Computed values

Sr4N2BrI [R-3m] / B1WC / calculated widest gap near the Fermi level: 2.805 eV / calculated gap between filled and empty levels: 2.805 eV
rhombohedral Cl₃CsYb [R3̄m] / HISS+SOC / calculated widest gap near the Fermi level: 3.099 eV / calculated gap between filled and empty levels: 3.099 eV
orthorhombic GeSi₉Sn₂ [Pmm2] / Hartree-Fock / calculated widest gap near the Fermi level: 5.545 eV / calculated gap between filled and empty levels: 5.545 eV
rock salt cadmium sulphide [Fm3̄m] / rSCAN / calculated widest gap near the Fermi level: 0.714 eV / calculated gap between filled and empty levels: 0.714 eV [lab value: CdS (hexagonal, P63mc): band gap = 2.42 eV]